Calculated properties

DFT (PBEsol) run on PdNiCuIn (I-4m2, no. 119) finished: elastic constant C13 = 146.1 GPa, elastic constant C33 = 207.9 GPa, elastic constant C44 = 77.82 GPa, Drude plasma energy (mean over directions) = 6.288 eV, Drude plasma energy (in the basal plane) = 5.398 eV, Drude plasma energy (along c) = 7.769 eV
DFT (PBEsol) run on Sc3AlO6 (P-3m1) finished: elastic constant C13 = 90.98 GPa, elastic constant C33 = 266.8 GPa, elastic constant C44 = 75.65 GPa, Poisson's ratio (Hill average) = 0.377, longitudinal speed of sound in a polycrystal = 8.049 km/s, transverse speed of sound in a polycrystal = 3.581 km/s
HSE06 hybrid DFT run on ScZrGa (I4mm) finished: elastic constant C13 = 78.90 GPa, elastic constant C33 = 115.4 GPa, elastic constant C44 = 94.03 GPa, Poisson's ratio (Hill average) = 0.282, longitudinal speed of sound in a polycrystal = 5.254 km/s, transverse speed of sound in a polycrystal = 2.894 km/s
DFT (PBEsol) run on Ge3C (R3m, no. 160) finished: elastic constant C13 = 53.50 GPa, elastic constant C33 = 223.4 GPa, elastic constant C44 = 52.92 GPa, Poisson's ratio (Hill average) = 0.271, Vickers hardness (empirical estimate) = 7.408 GPa, longitudinal speed of sound in a polycrystal = 5.284 km/s
DFT (PBEsol) run on GaAsTe2 (R-3m, no. 166) finished: elastic constant C13 = 35.74 GPa, elastic constant C33 = 71.39 GPa, elastic constant C44 = 57.02 GPa, Poisson's ratio (Hill average) = 0.215, longitudinal speed of sound in a polycrystal = 3.795 km/s, transverse speed of sound in a polycrystal = 2.286 km/s
DFT (PBEsol) run on LiBeP (R-3m, no. 166) finished: elastic constant C13 = 26.71 GPa, elastic constant C33 = 118.0 GPa, elastic constant C44 = 46.94 GPa, Poisson's ratio (Hill average) = 0.184, longitudinal speed of sound in a polycrystal = 8.452 km/s, transverse speed of sound in a polycrystal = 5.259 km/s
DFT (PBEsol) run on Pt2CdGa (P4/mmm) finished: elastic constant C13 = 161.8 GPa, elastic constant C33 = 223.7 GPa, elastic constant C44 = 52.94 GPa, Drude plasma energy (mean over directions) = 6.591 eV, Drude plasma energy (in the basal plane) = 6.090 eV, Drude plasma energy (along c) = 7.494 eV
rev-vdW-DF2 run on Ca2SCl2 (P-3m1) finished: elastic constant C13 = 15.12 GPa, elastic constant C33 = 27.42 GPa, elastic constant C44 = 11.45 GPa, Poisson's ratio (Hill average) = 0.253